Calculated properties

When the (10-1) surface of SrHf2ZrN4 [P2/m] is calculated with DFT-r2SCAN, the E_surf is 1.11 J/m².

We ran DFT-r2SCAN on a (1 0 1)-oriented tetragonal BaNd₄Os₅Si₁₅ surface [No. 79] and found that its E_surf is 1.49 J/m².